Compound  Space group  System  Functional  Electron work function [eV]
Rh2CoSn(001)  I4/mmm, tetragonal  terminated by a half-occupied layer of CoSn, with 2 Rh beneath  r²SCAN  4.38